Calculated properties

trigonal cesium mercury gallium fluoride CsHgGaF6 in P312, no. 149, +4.5% shear deformation between [11-20] and [1-100] by r2SCAN → energy relative to the unstrained cell 0.803 meV/atom, shear stress 0.315 GPa
YAlO2S in P4mm, -1.2% biaxial strain in the (001) plane by SevenNet-l3i5 (machine-learned potential) → energy relative to the unstrained cell 3.898 meV/atom, mean in-plane stress, positive in tension -3.599 GPa
PtCo3Ni in R3m, -1.5% uniaxial strain along [010] by EAM (force field) → energy relative to the unstrained cell 1.358 meV/atom, uniaxial stress, positive in tension -2.527 GPa
monoclinic AgGe2Te3 in C2/c, no. 15, under biaxial strain of -1% in the (010) plane by CHGNet 0.3.0 (machine-learned potential) → energy relative to the unstrained cell 0.459 meV/atom, mean in-plane stress, positive in tension -0.266 GPa
cubic intermetallic RhGa in P2_13, no. 198, under biaxial strain of +2% in the (001) plane by PET-MAD-S 1.6 (machine-learned potential) → energy relative to the unstrained cell 7.417 meV/atom, mean in-plane stress, positive in tension 4.080 GPa
trigonal indium gallium aluminum nitride In4GaAlN6 in P3, no. 143, +4.5% shear deformation between [11-20] and [1-100] by r2SCAN → energy relative to the unstrained cell 6.328 meV/atom, shear stress 3.240 GPa
Sn4SSe3 in C2/m, -2.4% uniaxial strain along [001], other dimensions held by optB86b-vdW → energy relative to the unstrained cell 4.702 meV/atom, uniaxial stress, positive in tension -2.385 GPa
tetragonal Cs2HI in P4/mbm, no. 127, (001)-plane biaxial strain: +1%, cell clamped out of plane by r2SCAN → energy relative to the unstrained cell 0.510 meV/atom, mean in-plane stress, positive in tension 0.229 GPa